Relaxed structures from a DFT study of a Si vacancy near the interface of SiO2 on relaxed Si0.25Ge0.75(001)

They can include metastable forms and reference structures, such as a clean host or a free molecule. Learned potentials proposed many of the starting structures, and made any amorphous part.

A periodic cell (Ge70H4O72Si65), relaxed in HSE06:
211
Lattice="11.2212 0 0 0 11.2212 0 0.0683 0.5976 30.4881" pbc="T T T"
O 10.676 5.48 0.137
O 11.185 0.343 0.347
O 3.611 11.133 0.446
Ge 6.706 1.176 0.491
Ge 1.724 7.417 0.498
O 5.397 9.302 0.471
Si 4.834 4.819 0.73
Si 6.71 6.384 0.742
Si 1.002 1.511 0.84
Si 10.125 10.393 0.783
Si 9.671 4.477 0.921
Si 5.912 8.377 1.724
Si 2.8 0.392 1.818
Ge 5.717 2.939 1.933
Ge 2.95 5.816 1.887
Ge 0.138 8.663 1.938
Ge 8.384 0.192 2.012
Ge 11.075 3.031 2.159
Ge 8.355 5.772 2.329
Ge 4.211 1.622 3.331
Ge 1.495 4.42 3.345
Ge 4.335 7.274 3.293
Ge 7.089 9.832 3.317
Ge 1.616 10.043 3.306
Ge 9.905 7.301 3.416
Ge 9.73 1.585 3.537
Ge 7.057 4.203 3.588
Ge 5.63 0.104 4.681
Si 2.953 8.646 4.74
Ge 0.079 0.146 4.75
Si 2.873 3.027 4.763
Ge 0.07 5.812 4.775
Ge 5.615 5.762 4.789
Si 8.52 8.636 4.824
Si 8.475 2.955 4.995
Ge 1.477 1.619 6.13
Ge 7.103 7.19 6.139
Ge 1.51 7.254 6.122
Si 4.269 9.999 6.148
Ge 7.03 1.511 6.191
Si 4.219 4.388 6.178
Si 9.901 4.405 6.194
Si 9.896 10.001 6.173
Ge 2.891 0.188 7.538
Ge 5.674 8.623 7.53
Ge 8.506 0.153 7.575
Ge 0.074 3.017 7.561
Ge 5.635 2.99 7.557
Ge 2.863 5.809 7.557
Ge 8.505 5.791 7.569
Ge 0.069 8.626 7.562
Ge 4.248 1.609 9.008
Ge 9.884 1.614 8.98
Ge 1.483 4.397 8.997
Ge 7.094 4.375 8.985
Ge 4.259 7.238 8.97
Ge 9.87 7.225 8.998
Ge 1.497 10.013 8.995
Ge 7.094 9.981 8.989
Si 2.9 3.043 10.386
Si 8.523 3.01 10.371
Ge 0.043 5.786 10.395
Ge 5.65 5.804 10.369
Si 2.894 8.632 10.389
Si 8.475 8.619 10.382
Ge 0.069 11.421 10.404
Ge 5.683 11.402 10.396
Si 9.852 9.993 11.717
Ge 7.131 1.634 11.758
Ge 1.519 1.663 11.777
Si 4.257 4.422 11.757
Si 9.871 4.378 11.76
Ge 1.491 7.21 11.758
Ge 7.054 7.243 11.77
Si 4.278 9.996 11.759
Ge 5.712 3.094 13.114
Ge 8.456 5.773 13.104
Ge 11.218 8.599 13.095
Ge 2.95 11.436 13.136
Ge 8.528 11.391 13.144
Ge 0.106 3.079 13.19
Ge 2.889 5.799 13.197
Ge 5.62 8.627 13.225
Ge 1.454 10.002 14.426
Ge 9.935 1.613 14.538
Ge 9.833 7.147 14.534
Ge 4.382 1.683 14.551
Ge 7.039 4.498 14.634
Ge 7.111 10.016 14.595
Ge 1.521 4.442 14.725
Ge 4.19 7.221 14.708
Si 8.525 3.036 15.825
Si 8.481 8.565 15.916
Ge 0.172 11.434 15.921
Si 3.044 3.039 15.997
Si 2.685 8.65 15.981
Ge 5.79 11.492 16.019
Ge 0.04 5.895 16.103
Ge 5.523 5.769 16.164
Si 10.277 9.635 17.048
Ge 3.82 10.469 17.022
Si 2.152 1.016 17.083
Si 7.216 1.797 17.279
Ge 9.958 4.179 17.339
Si 0.768 7.925 17.278
Si 7.072 7.352 17.463
H 11.005 3.16 17.823
O 6.22 2.95 17.916
O 8.234 1.178 18.419
O 8.011 6.428 18.408
O 6.449 8.478 18.508
H 4.018 10.179 18.51
O 9.763 10.17 18.518
O 1.937 0.894 18.736
O 3.974 4.35 18.931
O 0.802 7.756 18.935
Si 5.192 3.235 19.136
Si 8.917 5.313 19.143
O 4.372 1.844 19.315
O 1.449 5.329 19.309
Si 8.884 11.233 19.349
Si 2.864 1.583 19.859
Si 2.649 4.44 19.89
O 10.154 6.057 19.892
Si 0.487 6.499 19.905
Si 6.611 9.183 19.962
O 7.6 10.454 19.955
O 2.096 2.966 20.171
O 7.979 4.566 20.25
O 9.884 0.657 20.472
O 5.151 9.669 20.515
Si 6.501 4.177 20.825
O 7.194 8.132 21.063
O 3.12 0.817 21.229
O 5.643 5.51 21.197
O 3.081 5.007 21.33
O 3.921 7.488 21.251
O 0.838 6.796 21.448
Si 4.239 6.007 21.802
Si 4.363 8.961 21.75
Si 10.483 11.437 21.922
O 9.972 9.921 22.087
O 6.671 3.272 22.158
O 0.865 11.381 22.207
O 3.051 9.729 22.28
Si 2.462 11.237 22.444
Si 6.935 8.091 22.663
O 5.477 8.768 22.936
O 9.847 1.192 23.029
Si 0.435 6.666 23.002
O 7.012 6.568 23.16
O 10.492 7.71 23.334
O 10.973 5.255 23.403
O 4.198 5.996 23.41
Si 9.654 9.058 23.401
O 8.06 8.884 23.486
Si 6.458 2.974 23.733
O 2.989 0.574 23.871
O 1.759 6.913 23.903
O 5.107 2.13 23.969
O 7.641 2.011 24.231
Si 9.23 1.845 24.363
O 6.436 4.386 24.541
O 9.88 3.28 24.592
Si 7.116 5.862 24.606
Si 3.109 6.322 24.563
Si 10.096 4.855 24.705
O 10.109 9.795 24.726
Si 4.037 1.319 24.865
O 8.694 5.644 24.881
O 2.806 4.958 25.354
O 3.787 7.395 25.561
O 9.532 0.933 25.658
O 3.218 2.405 25.725
O 6.406 6.878 25.668
O 4.755 11.534 25.929
O 10.962 5.166 26.025
Si 10.264 10.76 25.969
O 0.634 10.955 26.173
Si 3.258 3.849 26.422
Si 5.132 7.554 26.453
O 5.222 9.125 26.864
O 4.7 4.185 27.067
Si 4.519 10.555 27.214
O 9.632 10.071 27.29
O 2.914 10.428 27.393
Si 10.76 5.086 27.613
Si 1.451 11.06 27.561
O 2.251 3.842 27.66
O 5.013 6.698 27.822
O 1.42 1.384 27.979
O 9.263 5.583 27.988
O 10.996 3.564 28.159
Si 5.266 5.149 28.23
O 0.615 6.107 28.276
O 6.832 4.76 28.351
Si 1.233 2.901 28.454
O 5.064 11.142 28.646
Si 10.325 9.691 28.696
O 0.653 10.185 28.664
O 10.357 8.118 28.997
Si 8.096 5.432 29.088
Si 0.234 7.045 29.545
H 7.455 2.328 29.732
O 4.558 4.945 29.668
O 7.558 6.832 29.749
O 9.527 10.439 29.88
O 1.581 2.944 30.022
O 8.69 4.481 30.278
Si 5.126 11.335 30.281
H 2.791 9.026 30.427

A periodic cell (Ge70H4O72Si65, charge -4), relaxed in HSE06:
211
Lattice="11.2212 0 0 0 11.2212 0 0.0683 0.5976 30.4881" pbc="T T T"
O 10.546 5.578 0.057
O 11.17 0.31 0.326
O 5.4 9.288 0.404
O 3.595 11.112 0.413
Ge 6.698 1.167 0.48
Ge 1.688 7.415 0.495
Si 4.832 4.838 0.718
Si 6.704 6.39 0.733
Si 1.002 1.477 0.79
Si 10.121 10.374 0.84
Si 9.643 4.499 0.88
Si 5.908 8.382 1.691
Si 2.792 0.368 1.804
Ge 5.696 2.936 1.905
Ge 2.947 5.817 1.872
Ge 8.374 0.193 2.021
Ge 0.126 8.646 1.969
Ge 11.087 3.045 2.076
Ge 8.334 5.751 2.325
Ge 4.206 1.597 3.312
Ge 1.492 4.404 3.326
Ge 4.342 7.278 3.269
Ge 7.078 9.816 3.304
Ge 1.622 10.026 3.314
Ge 9.895 7.266 3.429
Ge 9.749 1.603 3.505
Ge 7.038 4.178 3.582
Ge 0.069 0.133 4.735
Si 2.861 2.998 4.745
Si 2.954 8.618 4.743
Ge 5.623 11.299 4.681
Ge 5.598 5.742 4.77
Ge 0.071 5.778 4.782
Si 8.502 8.606 4.818
Si 8.474 2.933 4.984
Ge 1.478 1.583 6.129
Ge 1.521 7.215 6.131
Ge 7.096 7.152 6.139
Ge 7.035 1.474 6.192
Si 4.21 4.356 6.156
Si 9.901 4.369 6.204
Si 4.274 9.96 6.156
Si 9.892 9.968 6.16
Ge 2.894 0.151 7.548
Ge 5.624 2.956 7.548
Ge 5.672 8.573 7.546
Ge 0.075 2.972 7.572
Ge 2.869 5.753 7.574
Ge 8.507 5.759 7.582
Ge 0.066 8.587 7.563
Ge 8.503 11.321 7.587
Ge 4.255 1.567 9.027
Ge 9.889 1.555 8.996
Ge 1.49 4.332 9.025
Ge 7.09 4.326 8.983
Ge 4.268 7.178 9.001
Ge 9.884 7.179 9.022
Ge 7.107 9.917 9.019
Ge 1.505 9.958 9.007
Si 2.912 2.984 10.435
Si 8.509 2.951 10.372
Ge 0.064 5.733 10.419
Ge 5.662 5.732 10.406
Si 8.481 8.545 10.431
Si 2.893 8.573 10.412
Ge 5.674 11.332 10.411
Ge 0.076 11.358 10.43
Ge 1.527 1.574 11.832
Ge 7.122 1.571 11.77
Si 9.861 4.314 11.758
Si 4.225 4.395 11.817
Ge 1.576 7.075 11.808
Ge 7.048 7.182 11.831
Si 4.344 9.868 11.789
Si 9.875 9.93 11.766
Ge 5.744 3.077 13.129
Ge 0.051 8.486 13.095
Ge 0.08 3.025 13.207
Ge 8.416 5.635 13.151
Ge 2.99 11.303 13.161
Ge 8.514 11.336 13.179
Ge 5.41 8.284 13.35
Ge 3.204 5.989 13.394
Ge 4.382 1.63 14.532
Ge 9.829 7.072 14.527
Ge 1.594 9.759 14.492
Ge 7.042 9.855 14.47
Ge 9.92 1.559 14.596
Ge 1.554 4.45 14.596
Ge 6.887 4.552 14.773
Ge 4.875 6.712 15.794
Si 2.888 2.927 15.945
Si 8.436 3.005 15.857
Si 8.481 8.531 15.889
Ge 0.183 11.266 15.869
Ge 5.777 11.355 15.948
Ge 0.071 5.839 16.086
Si 2.878 8.412 16.157
Si 2.069 0.936 17.039
Si 10.307 9.51 17.058
Ge 3.772 10.432 17.059
Ge 4.25 4.582 17.201
Si 7.194 1.609 17.265
Si 6.836 7.516 17.334
Si 0.859 7.859 17.28
Ge 9.834 4.266 17.378
H 10.795 3.276 18.062
O 7.52 6.344 18.284
O 8.321 0.994 18.353
Si 5.509 2.842 18.384
O 6.554 8.739 18.462
O 3.075 5.044 18.602
O 9.858 10.035 18.582
H 4.021 10.277 18.567
O 1.812 0.984 18.706
O 4.259 1.891 18.897
O 0.963 7.665 18.948
Si 8.727 5.601 19.055
Si 8.999 11.155 19.347
Si 2.873 1.707 19.678
O 9.801 6.691 19.662
O 6.198 3.234 19.821
O 0.701 5.192 19.841
Si 2.222 4.636 19.863
Si 0.165 6.711 19.961
Si 6.698 9.256 19.957
O 2.153 3.06 20.155
O 7.777 10.437 20.151
O 8.068 4.943 20.42
O 9.997 0.654 20.452
O 5.264 9.78 20.552
Si 6.662 4.316 20.882
O 5.491 5.421 21.044
O 7.139 8.047 20.981
O 3.234 0.927 21.057
O 2.845 5.239 21.247
O 3.98 7.572 21.241
O 0.452 7.239 21.481
Si 4.154 6.028 21.677
Si 4.452 9.032 21.729
Si 10.598 11.508 21.902
O 0.985 11.484 22.137
O 3.162 9.851 22.239
O 10.091 10.007 22.203
O 6.854 3.532 22.292
Si 2.594 11.374 22.292
Si 6.941 8.007 22.573
O 5.546 8.777 22.934
O 9.988 1.287 23.023
O 6.93 6.487 23.116
Si 0.431 6.957 23.05
O 4.213 5.928 23.305
O 10.954 5.541 23.391
O 8.151 8.692 23.351
Si 9.653 9.191 23.502
O 3.101 0.724 23.735
Si 6.585 3.073 23.796
O 1.878 7.016 23.762
O 10.737 8.055 23.798
O 5.223 2.236 23.981
O 7.737 2.032 24.247
Si 9.344 1.986 24.315
O 9.852 3.492 24.383
Si 3.165 6.35 24.452
Si 7.144 5.931 24.614
O 6.56 4.419 24.721
Si 10.106 5.036 24.658
Si 4.101 1.419 24.795
O 9.58 10.115 24.794
O 8.733 5.854 24.883
O 2.78 5.042 25.311
O 3.85 7.422 25.452
O 3.246 2.489 25.642
O 6.452 6.987 25.645
O 9.772 1.257 25.703
O 4.761 11.612 25.885
O 10.969 5.189 26.006
Si 10.184 10.946 25.992
O 0.579 10.803 26.066
Si 3.235 3.919 26.365
Si 5.146 7.617 26.397
O 5.209 9.19 26.799
O 4.659 4.264 27.038
Si 4.505 10.617 27.156
O 2.895 10.468 27.28
O 9.578 10.342 27.364
Si 1.415 11.055 27.436
O 2.205 3.854 27.582
Si 10.743 5.106 27.593
O 1.327 1.409 27.727
O 5.006 6.764 27.765
O 9.24 5.597 27.942
O 10.965 3.579 28.13
Si 5.246 5.217 28.202
O 6.808 4.81 28.299
O 0.601 6.111 28.265
Si 1.197 2.88 28.356
O 0.656 10.263 28.619
O 5.023 11.173 28.602
Si 10.323 9.775 28.686
O 10.383 8.177 28.816
Si 8.08 5.454 29.059
Si 0.198 7.101 29.496
O 4.538 5.009 29.631
H 7.437 2.295 29.7
O 7.556 6.851 29.723
O 1.593 2.81 29.905
O 9.533 10.387 29.938
O 8.67 4.482 30.226
Si 5.116 11.336 30.256
H 2.74 9.023 30.387

A periodic cell (Ge140H8O144Si131, charge +2), relaxed in HSE06:
423
Lattice="11.2212 11.2212 0 -11.2212 11.2212 0 0.0683 0.5976 30.4881" pbc="T T T"
O -0.612 5.535 0.125
O -0.65 16.816 0.148
O -0.073 0.311 0.372
O -0.077 11.535 0.366
Ge 1.684 7.413 0.486
O -5.83 9.292 0.464
O 5.395 9.3 0.461
O -7.623 11.109 0.458
O 3.599 11.115 0.47
Ge -4.536 12.393 0.496
Ge 6.689 12.399 0.506
Ge 1.681 18.646 0.499
Si 4.805 4.818 0.736
Si -4.527 6.374 0.736
Si 4.802 16.044 0.718
Si -4.529 17.599 0.748
Si 0.983 1.477 0.815
Si -1.135 10.367 0.806
Si 10.094 10.367 0.825
Si 0.979 12.7 0.812
Si -1.574 4.483 0.897
Si -1.575 15.726 0.915
Si -5.326 8.366 1.719
Si 5.89 8.373 1.72
Si -8.447 11.591 1.818
Si 2.767 11.595 1.825
Ge 2.91 5.809 1.877
Ge 0.103 8.638 1.946
Ge -5.541 14.149 1.933
Ge 5.675 14.157 1.928
Ge 2.911 17.031 1.874
Ge -2.87 11.407 2.02
Ge 8.351 11.409 2.028
Ge 0.105 19.861 1.967
Ge -0.159 3.028 2.115
Ge -0.154 14.258 2.111
Ge -2.893 5.749 2.325
Ge -2.902 16.974 2.346
Ge 1.462 4.4 3.332
Ge -6.925 7.267 3.278
Ge 4.293 7.273 3.278
Ge -4.154 9.817 3.316
Ge 7.064 9.819 3.32
Ge -9.632 10.022 3.312
Ge 1.582 10.019 3.306
Ge -7.048 12.83 3.327
Ge 4.171 12.837 3.328
Ge 1.468 15.624 3.335
Ge -1.355 7.278 3.416
Ge -1.357 18.501 3.429
Ge -1.513 1.598 3.515
Ge -1.512 12.822 3.507
Ge -4.203 15.408 3.59
Ge 7.022 15.412 3.579
Ge 0.044 0.139 4.736
Si -8.304 8.621 4.747
Si 2.912 8.623 4.747
Ge -5.625 11.306 4.673
Ge 5.592 11.311 4.676
Ge 0.042 11.361 4.731
Si 2.832 3.007 4.76
Ge -5.645 5.754 4.778
Ge 0.033 5.785 4.768
Ge 5.571 5.755 4.777
Si -2.737 8.612 4.828
Si 8.48 8.616 4.835
Si 2.835 14.231 4.769
Ge 0.036 17.005 4.773
Si -2.782 2.941 4.989
Si -2.779 14.158 4.99
Ge 1.438 1.594 6.127
Ge -4.156 7.167 6.138
Ge 1.472 7.224 6.118
Si -6.983 9.975 6.142
Si 4.233 9.98 6.144
Ge 1.437 12.815 6.129
Ge -4.159 18.388 6.141
Ge 1.478 18.443 6.119
Si -1.359 4.384 6.191
Si 4.18 4.372 6.16
Si -1.355 9.986 6.158
Si 9.866 9.988 6.162
Ge -4.224 12.703 6.181
Ge 6.993 12.71 6.183
Si -1.355 15.601 6.194
Si 4.189 15.592 6.167
Ge -5.585 8.598 7.531
Ge 5.632 8.599 7.53
Ge -8.37 11.377 7.534
Ge 2.849 11.378 7.543
Ge -5.631 14.185 7.537
Ge 0.03 2.985 7.558
Ge -2.758 5.764 7.571
Ge 2.822 5.773 7.552
Ge 0.028 8.599 7.556
Ge -2.751 11.343 7.571
Ge 8.469 11.348 7.57
Ge 0.031 14.205 7.564
Ge 5.595 14.184 7.558
Ge -2.757 16.985 7.57
Ge 2.829 16.997 7.559
Ge 0.029 19.82 7.553
Ge -1.386 1.588 8.979
Ge 1.437 4.363 8.989
Ge -6.99 7.197 8.964
Ge -1.397 7.206 8.996
Ge 4.215 7.207 8.958
Ge -4.161 9.949 8.986
Ge -9.758 9.97 8.988
Ge 1.453 9.978 8.994
Ge 7.058 9.955 8.985
Ge -7.018 12.803 8.995
Ge -1.382 12.8 8.98
Ge 4.196 12.807 9.01
Ge -4.167 15.551 8.967
Ge 1.45 15.577 8.992
Ge 7.059 15.561 8.983
Ge -1.386 18.42 8.996
Ge -5.616 16.979 10.345
Si -2.744 2.972 10.387
Ge -0.007 5.744 10.385
Si -2.796 8.587 10.396
Si 2.853 8.586 10.386
Ge -5.58 11.38 10.383
Ge 0.023 11.383 10.406
Ge 5.649 11.378 10.394
Si -8.385 14.214 10.383
Si -2.753 14.192 10.371
Si 2.843 14.223 10.409
Ge 0.009 16.969 10.388
Ge 5.613 16.978 10.373
Si -2.784 19.814 10.384
Si 2.856 19.799 10.382
Ge 0.018 22.595 10.387
Ge 1.432 7.169 11.742
Si -6.966 9.944 11.727
Si -1.422 9.97 11.723
Si 4.224 9.975 11.74
Si -1.386 15.547 11.746
Si -7.014 15.594 11.731
Ge -4.206 18.403 11.743
Si -1.405 21.182 11.729
Si -1.396 4.351 11.774
Ge -4.2 7.182 11.771
Ge -9.77 12.832 11.778
Ge -4.138 12.818 11.77
Ge 1.451 12.84 11.793
Ge 7.078 12.832 11.78
Si 4.218 15.598 11.766
Ge 1.473 18.365 11.757
Ge -2.801 5.73 13.148
Ge -0.05 8.558 13.078
Ge -8.351 11.343 13.096
Ge 2.913 11.404 13.139
Ge -5.584 14.283 13.121
Ge -2.778 16.972 13.091
Ge -0.029 19.755 13.072
Ge 0.018 2.993 13.213
Ge 2.819 5.712 13.165
Ge -5.649 8.568 13.197
Ge 5.607 8.589 13.175
Ge -2.746 11.367 13.17
Ge 8.489 11.371 13.152
Ge 0.013 14.246 13.214
Ge 5.657 14.285 13.161
Ge 2.848 16.94 13.226
Ge 1.386 9.983 14.384
Ge 1.411 21.142 14.43
Ge -1.401 7.117 14.542
Ge -6.88 12.792 14.526
Ge -1.38 18.306 14.536
Ge 4.04 7.227 14.629
Ge -4.152 9.93 14.56
Ge 7.084 9.952 14.564
Ge -1.401 12.833 14.61
Ge 4.339 12.838 14.575
Ge 9.831 12.817 14.627
Ge -4.201 15.664 14.635
Ge 1.454 15.564 14.723
Ge 7.005 15.68 14.683
Ge 4.158 18.405 14.684
Ge 1.422 4.431 14.753
Si -8.558 13.863 15.802
Ge 5.776 6.17 15.91
Si -2.733 8.557 15.914
Si 2.6 8.65 15.941
Ge 0.101 11.386 15.901
Si -2.685 19.79 15.875
Ge 0.082 22.55 15.905
Ge -5.498 11.348 15.991
Ge 5.754 11.38 15.996
Si 2.899 14.108 16.045
Si -2.803 14.244 15.984
Si 8.418 14.222 15.98
Si 2.646 19.788 15.977
Ge 0.003 17.024 16.12
Ge -0.044 5.869 16.18
Ge 5.615 17.136 16.189
Ge 3.77 10.392 17.03
Si -0.986 9.635 17.071
Ge -7.446 10.345 17.068
Si -9.181 12.013 17.141
Si 2.047 12.102 17.108
Si -0.908 20.739 17.117
Si 0.74 7.934 17.278
Si -4.196 12.905 17.308
Si 0.776 19.026 17.287
Si 7.211 12.775 17.354
Si 4.274 15.523 17.396
Ge -1.317 4.162 17.471
Si -4.103 7.406 17.462
Si 7.143 7.481 17.452
Ge -1.317 15.411 17.463
O -5.472 13.826 17.826
H -0.25 3.148 17.913
H -0.313 14.352 17.936
O 8.415 12.146 18.304
O -3.257 6.407 18.41
O -3.439 17.535 18.351
O -4.736 8.541 18.475
O 6.538 8.599 18.476
H 3.967 10.017 18.495
O -1.504 10.23 18.51
O -3.167 12.361 18.473
O 3.303 16.324 18.49
H -7.219 10.084 18.555
Si 5.529 13.874 18.551
O -1.37 21.172 18.631
O 3.813 4.257 18.84
O 1.846 12.027 18.759
O -9.357 12.12 18.772
O 0.936 7.84 18.921
O 4.357 12.79 18.94
O 0.859 18.885 18.934
Si -6.489 14.102 19.061
Si -2.267 5.442 19.242
Si -2.406 16.621 19.197
O 1.363 5.367 19.341
Si 9.004 11.103 19.396
Si -2.383 11.254 19.394
O 0.891 16.403 19.628
Si 2.924 12.796 19.697
Si 2.392 15.845 19.746
Si -8.363 12.896 19.803
O 2.307 14.264 19.792
Si 2.55 4.446 19.894
O -1.053 6.322 19.853
Si 0.527 6.638 19.924
O 6.179 14.372 19.941
O -1.352 17.635 19.91
Si -4.595 9.155 19.974
Si 6.654 9.193 19.991
Si 0.251 17.836 20.015
O -3.582 10.401 20.063
O 7.703 10.414 20.072
O 1.974 2.98 20.224
O -5.491 14.277 20.315
O -3.267 15.789 20.283
O -3.098 4.799 20.473
O -6.053 9.657 20.496
O 5.189 9.694 20.486
O 9.995 11.833 20.462
O -1.368 11.948 20.47
O -4.076 8.014 21.009
O 7.139 8.039 21.026
Si 6.692 15.466 20.995
O -7.95 12.077 21.115
Si -4.631 15.415 21.072
O 5.575 16.63 21.063
O 3.168 12.225 21.164
O 2.984 16.324 21.153
O -5.584 16.714 21.165
O 3.072 5.056 21.277
O 3.947 7.517 21.279
O 3.955 18.709 21.282
O 0.884 6.968 21.451
O 0.644 18.299 21.498
Si 4.389 9.008 21.734
Si 4.211 17.178 21.721
Si 4.248 6.014 21.791
Si -6.821 8.964 21.757
Si -0.714 11.532 21.918
Si 10.6 11.478 21.941
O -1.212 10.013 22.099
O 0.908 11.505 22.136
O 3.091 9.85 22.175
O -10.229 11.503 22.156
O -1.085 21.174 22.164
O -8.108 9.79 22.254
Si -8.631 11.325 22.374
Si 2.516 11.367 22.359
O 6.859 14.702 22.388
O -4.251 14.769 22.482
Si -4.284 8 22.622
Si 6.929 8.05 22.641
O -5.691 8.773 22.923
O 5.506 8.81 22.916
Si 0.557 6.843 23.028
O -1.348 12.493 23.041
O 9.926 12.457 23.022
Si 0.477 18.082 23.088
O -4.308 6.486 23.161
O -4.275 17.774 23.22
O 4.189 17.037 23.325
O -0.15 5.443 23.395
O 4.239 5.931 23.395
O -3.084 8.729 23.367
O 8.121 8.819 23.355
Si -1.544 9.144 23.407
O -0.203 16.658 23.418
O -0.499 7.95 23.473
Si -1.546 20.382 23.482
O -0.548 19.157 23.688
O -8.085 11.901 23.78
O 3.071 11.888 23.787
O 1.899 18.216 23.828
O 1.912 7.029 23.878
Si 6.579 14.256 23.911
Si -4.621 14.304 23.982
O 5.202 13.435 24.056
O -5.998 13.476 24.067
O 7.729 13.212 24.339
Si 9.339 13.166 24.349
O -1.364 3.447 24.359
Si -1.883 13.165 24.408
O -3.489 13.262 24.454
O -1.314 14.647 24.477
Si 3.189 17.529 24.505
Si -1.067 4.982 24.644
Si 3.202 6.355 24.565
Si -4.029 5.917 24.657
O -1.401 9.99 24.735
Si -1.072 16.201 24.702
Si -4.037 17.176 24.709
O -2.427 5.838 24.816
O 6.588 15.633 24.785
O -4.675 15.686 24.841
O -1.474 21.284 24.777
Si -7.115 12.623 24.866
Si 4.07 12.603 24.856
O -2.443 17.035 24.885
O 2.809 5.034 25.384
O 2.787 16.245 25.376
O 3.938 18.613 25.433
O 3.918 7.427 25.529
O -4.688 6.979 25.7
O -1.407 12.355 25.72
O 9.816 12.433 25.709
O -8.006 13.681 25.687
O 3.193 13.674 25.674
O 6.532 7.02 25.751
O -6.457 11.588 25.941
O 4.725 11.574 25.939
O -0.246 5.136 26.016
Si -0.945 10.837 25.986
Si 10.258 10.911 26.005
O -0.223 16.411 26.049
O 0.666 10.76 26.134
O 0.648 22.025 26.126
Si 3.235 3.886 26.423
Si -6.021 7.593 26.426
Si 3.222 15.097 26.412
Si 5.203 7.618 26.494
O -5.983 9.161 26.849
O 5.253 9.183 26.913
O -6.554 15.425 27.094
O 4.659 15.413 27.074
Si -6.693 10.584 27.207
Si 4.521 10.601 27.234
O -1.612 10.203 27.318
O 9.608 10.291 27.351
O -8.295 10.43 27.382
O 2.924 10.424 27.433
Si -9.771 11.03 27.516
Si 1.441 11.013 27.533
O 2.204 3.841 27.638
Si -0.484 5.069 27.601
O 2.198 15.047 27.632
Si -0.473 16.3 27.629
O 5.032 6.724 27.832
O -9.861 12.598 27.841
O 1.335 12.584 27.841
O 5.017 17.936 27.774
O -1.985 5.574 27.959
O -1.975 16.805 27.982
O -0.264 3.551 28.159
O -0.269 14.769 28.159
Si -5.969 16.391 28.24
Si 5.243 16.391 28.211
O 0.586 6.089 28.277
O 6.803 15.983 28.343
O 0.601 17.295 28.331
Si 1.193 2.868 28.403
Si 1.186 14.078 28.4
O -4.409 15.983 28.365
O -6.162 11.158 28.649
Si -0.916 9.722 28.692
O 0.639 10.205 28.685
O 5.06 11.204 28.659
Si -0.9 20.97 28.693
O 0.657 21.446 28.677
O -0.881 8.133 28.914
O -0.858 19.374 28.87
Si -3.146 5.431 29.068
Si -3.138 16.656 29.087
Si 0.191 7.061 29.512
Si 0.185 18.305 29.525
O -3.682 6.828 29.743
H -3.78 13.553 29.746
O -6.69 16.191 29.672
O 4.527 16.21 29.65
H 7.444 13.554 29.752
O -3.676 18.053 29.761
O -1.725 10.4 29.91
O 9.514 10.384 29.934
O 1.566 2.849 29.967
O 1.568 14.062 29.962
O -2.549 4.48 30.257
Si -6.107 11.329 30.283
Si 5.116 11.345 30.295
O -2.54 15.705 30.276
H 2.761 9.027 30.442
H 2.759 20.261 30.459
